{"compound": "(102)-oriented Zn₂CdMgS₄ surface", "space_group": "I4̄2m, No. 121", "method": "r2SCAN", "surface energy per unit area [J/m2]": 0.5}
{"compound": "Mg₂SrN₂", "space_group": "P3̄m1, No. 164", "method": "r2SCAN", "lattice thermal conductivity along the most conductive direction at 300 K (BTE, r2SCAN) [W/(m K)]": 12.08}
{"compound": "YCo6P4", "space_group": "P-6m2", "method": "r2SCAN", "magnetization M [Bohr magnetons per atom]": 0.0}
{"compound": "NbCu₂KSe₄", "space_group": "Ama2, No. 40", "method": "r²SCAN+rVV10", "maximum acousto-optical figure of merit n⁶p²/(ρv³) for longitudinal sound waves [10⁻¹⁵ s³/kg]": 232.74, "max. Brillouin FOM (n⁷p²/ρv) [10⁻⁹ m² s/kg]": 2272.3, "orientation-averaged dn/dp [10⁻³ per GPa]": 62.15, "maximum stress-optic coefficient [per TPa]": 42.4}
{"compound": "ScCuBa₂O₄", "space_group": "P4/mmm, No. 123", "method": "r2SCAN", "ε∞ (r2SCAN)": 4.45}
{"compound": "defect chalcopyrite Ga₂HgTe₄", "system": "temperature: 300", "method": "r2SCAN", "κph ∥ c (300 K, BTE, r2SCAN) [W/(m K)]": 1.88}
{"compound": "GaInAu₂O₄", "space_group": "P3̄m1, No. 164", "method": "Boltzmann equation in r²SCAN", "wave-like tunneling fraction of the lattice thermal conductivity at 300 K from the Boltzmann transport equation with r2SCAN [%]": 1.27, "max-to-min anisotropy ratio of the phonon thermal conductivity at 300 K from r²SCAN BTE calculations": 1.80, "lowest directional κL at 300 K (r2SCAN, phonon BTE) [W/(m K)]": 11.90, "average frequency-normalised phonon linewidth at 300 K (Boltzmann transport, r2SCAN) [%]": 1.98, "avg. lattice thermal conductivity (LTC) at 300 K with the r2SCAN meta-GGA [W/(m K)]": 15.1}
{"compound": "In₃SbSe₂", "space_group": "I4/mmm, No. 139", "method": "r²SCAN+rVV10", "magnetization M [Bohr magnetons per atom]": 0.0}
{"compound": "La2GeS", "space_group": "I41/amd", "system": "(105) surface", "method": "r2SCAN", "workfunction [eV]": 3.0}
{"compound": "BiPtBa", "space_group": "P6̄m2, No. 187", "method": "Meep, on r²SCAN", "WGP ER (λ = 365 nm) [dB]": 22.6, "transmittance of the wire-grid polariser at a wavelength of 365 nm [%]": 66}
{"compound": "Ni₆Pr₁₂Ge", "space_group": "Im3̄, No. 204", "method": "r2SCAN", "rigidity modulus [GPa]": 12, "Young's modulus (Y) [GPa]": 34}
{"compound": "Mg₅SeS₄", "space_group": "I4/mmm, No. 139", "system": "gap: own, wavelength: 2000, height: 400", "method": "MPB, on r²SCAN with the gap of HSE06", "minimum waveguide pitch (two guides, λ = 2000 nm) [nm]": 2412}